Computed values

Task: estimate the r2SCAN+D3(BJ) result for orthorhombic Ag2Se2SiTe (Imm2, orthorhombic).
Answer: volume 26.2 Å³ per atom

Q: What does PET-OMat-S (machine-learned potential) give for VCr2 (I4/mmm)?
A: The volume is 12.1 Å³ per atom.

Task: estimate the r2SCAN result for tetragonal N5NbY4 (I4, tetragonal).
Answer: volume 13.7 Å³ per atom

Task: estimate the PBEsol result for tetragonal BaCu3In (I4mm, tetragonal).
Answer: volume 20.7 Å³ per atom

Task: estimate the r2SCAN+rVV10 result for tetragonal CoCrNbV (I4/mmm, tetragonal) (remark: doubtful).
Answer: volume 13.4 Å³ per atom

Task: estimate the PBEsol result for Y2Nb3C4 (C2/m).
Answer: volume 13.8 Å³ per atom

Task: estimate the PBEsol result for tetragonal Ba2Bi (I4/mmm, tetragonal).
Answer: volume 43.3 Å³ per atom

Q: What does PET-OMat-S (machine-learned potential) give for rhombohedral GdLiS2 (R-3m, rhombohedral)?
A: The volume is 21.1 Å³ per atom.

Task: estimate the PET-OMat-S (machine-learned potential) result for cubic AuInSn (F-43m, cubic).
Answer: volume 25.6 Å³ per atom

Q: What does PET-OMat-S (machine-learned potential) give for tetragonal Pd5PtYb2 (I4/mmm, tetragonal)?
A: The volume is 17.1 Å³ per atom.

Q: What does BEEF-vdW give for monoclinic Al3CuHf2NiPdZr (Pm, monoclinic)?
A: The volume is 16.8 Å³ per atom.

Task: estimate the r2SCAN+D3(BJ)-ATM+SOC result for Zr2Rh2In (P4/mbm).
Answer: volume 18.5 Å³ per atom

Q: What does PBEsol give for Ni2AuSn4 (R-3m)?
A: The volume is 19.4 Å³ per atom.

Task: estimate the MACE-MPA-0 (machine-learned potential) result for SrPbAl2O6 (Fm-3m).
Answer: volume 11.3 Å³ per atom

Task: estimate the HSE06 result for tetragonal PbSe5Sr4 (I4/m, tetragonal).
Answer: volume 30.6 Å³ per atom

Task: estimate the r2SCAN+D4 result for monoclinic BeMg2S2Se (Cm, monoclinic).
Answer: volume 20.7 Å³ per atom